Simulation summary

Compound  Symmetry  System  Method  Remark  Result
BaF2 (barium difluoride)  Fm-3m  fluorite structure, uniaxial tension along [110], all other stress components relaxed  r2SCAN  past the first instability in r2SCAN  interatomic distance of the most elongated Ba-F neighbor pair at 32.5% strain in tension 3.248 Å
gas-phase ligand exchange CrO2Cl2 + (CH3)3CNH2 → CrO2((CH3)3CNH)Cl + HCl  -  -  ωB97M-V//ωB97X-D3(BJ)  -  Eckart transmission coefficient for the highest-energy transition state at 100 °C 1.1; Eckart transmission coefficient for the highest-energy transition state at 200 °C 1.1; Eckart transmission coefficient for the highest-energy transition state at 300 °C 1.1; Eckart transmission coefficient for the highest-energy transition state at 400 °C 1
monoclinic gallium sesquioxide  -  pair made of an O self-interstitial and a substitutional In impurity at the Ga site (O_i–In_Ga), charge -2, on the O site with 3 Ga at 1.84 to 1.94 Å and the Ga site with 6 O at 1.94 to 2.07 Å, atom: In with 7 O at 2.12 to 2.28 Å, part of the defect  r2SCAN  -  ground-state q_Bader(In) 1.98 e
HF attack on a WO2(OH)-OWO2OH cluster representing WO3 with W–O bond rupture in aqueous medium  -  3 additional explicit waters, etchant concentration 1 mol/L, via initial coordination of the entering group to the metal  ωB97M-V/SMD//B3LYP-D4  this method missed its lab check; includes the metal's uptake of water; the metal may hold too few waters; forms with a further bridge, which can be much lower, were left out  Gibbs energy change ΔG for forming the prereaction complex from the separated reactants at 25 °C -21.5 kJ/mol; Gibbs free energy of the first intermediate (bond intact, new non-water ligand on the metal) relative to the separated reactants at 25 °C -63.6 kJ/mol; G(TS2) − G(separated reactants) for H transfer at 25 °C -6.9 kJ/mol; G(INT2) − G(separated reactants) at 25 °C (bond intact, new non-aqua ligand on the metal) -41.7 kJ/mol; free energy of the third transition state (W-O bond breaking) with respect to the isolated reactants at 25 °C -14.9 kJ/mol